Compound & Space group & Theory & Energy of mixing from ZrC and NbC in the Fm-3m structure [meV/atom] \\
\hline
Zr2NbC3 & Immm & PET-MAD-S 1.6 (machine-learned potential) & -13.85 \\